First-principles data

We ran PBE+D3(BJ) on a sheet of alpha-SnO (P4/nmm) (3 layers) and found that its ionization potential is 4.28 eV. Measurements on SnO (P4/nmm) find an ionisation energy of 4.65 eV (film, p-type, measured in air, photoelectron spectroscopy in air).